We ran optB88-vdW//r²SCAN+rVV10 on the reaction [C4H9S]* + HfCp(OMe)3 → OMe* + [C4H9S]Hf(C5H5)(OMe)2 (HfCp(OMe)3 = (cyclopentadienyl)trimethoxohafnium) at a full inhibitor layer of butanethiol (bound by BuSH + OH* → C4H9S* + H2O; 3.3 per nm²) on amorphous HfO2 with 6.7 OH per nm² (1.19 nm² cell) (remark: not checked against measurements; in the adsorbed product the ligand only bridges to the surface; one patch of a glass that a learned potential made) and found that its reaction energy (from the separated reactants to the adsorbed products) is -0.65 eV.
We ran transition-state theory on rev-vdW-DF2//r²SCAN+rVV10 on MoO2Cl2 adsorbed on a full inhibitor layer of 1,2-ethanedithiol (bound by ethanedithiol → C2H5S2* + ½ H2; 3.4 per nm²) on TiN(100) (clean surface) (1.78 nm² cell) (remark: not checked against measurements; the inhibitors move aside, over an unknown barrier; the reference layer relaxed to a lower form; with estimated vibrations) and found that its Arrhenius activation energy of molecular desorption (400 °C) is 1.63 eV, its log10 of the rate constant of molecular desorption in s⁻¹ (250 °C) is 3.4, its log10 of the rate constant of molecular desorption in s⁻¹ (400 °C) is 6.9 and its log10 of the rate constant of molecular desorption in s⁻¹ (550 °C) is 9.1.
When the reaction MoO2Cl2 → MoO2Cl* + Cl* on bare β-Mo2N(001) (1.44 nm² cell, gas at 10 Pa) is calculated with transition-state theory on optB88-vdW//r²SCAN+rVV10 (remark: r2SCAN+rVV10 missed its lab check on sticking probabilities; its electronic state is in doubt; r2SCAN+rVV10's magnetism here may be an artefact; the slab has a lower form), the Arrhenius activation energy of the reaction from the adsorbed state (250 °C) is 0.37 eV, the log10 of the rate constant of the reaction from the adsorbed state in s⁻¹ (250 °C) is 9.5, the log10 of the reverse rate constant in s⁻¹ (250 °C) is 11.9 and the log10 of the forward rate per site in s⁻¹, ignoring the reverse reaction (250 °C) is 4.2.
We ran transition-state theory on optB88-vdW//r²SCAN+rVV10 on the reaction O-H* + Cu(dmap)2 → O-Cu(dmap)* + Hdmap (Cu(dmap)2 = bis(1-dimethylamino-2-propoxo)copper) at a full inhibitor layer of (dimethylamino)trimethylsilane (bound by SiMe3(NMe2) + H* → SiC3H9* + C2H7N; 2.8 per nm²) on a-SiO₂ with an OH site density of 4.1 sites/nm² (1.45 nm² cell, gas at 10 Pa) (remark: not checked against measurements; one patch of a glass that a learned potential made; the slab has a lower form; with estimated vibrations) and found that its log10 of the reverse rate constant in s⁻¹ (250 °C) is 8.5 and its log10 of the reaction probability per collision (250 °C) is -19.0.